Computed values

paratellurite (TeO₂), Znᵢ by HSE06 → d_NN(Zn–O) at q = +2 1.96 Å, d_NN(Zn–O) at q = 0 1.92 Å
trigonal YOF, Znᵢ by DD-RSH-CAM → d_NN(Zn–O) at q = +2 1.90 Å, d_NN(Zn–O) at q = 0 2.41 Å
polar orthorhombic ZrO₂, Znᵢ by r2SCAN (remark: this charge state isn't settled) → d_NN(Zn–O) at q = -1 2.00 Å, d_NN(Zn–O) at q = -2 2.00 Å
YAG (Y₃Al₅O₁₂), Znᵢ by r2SCAN → d_NN(Zn–O) at q = +2 1.82 Å, d_NN(Zn–O) at q = +1 1.84 Å, d_NN(Zn–O) at q = 0 1.95 Å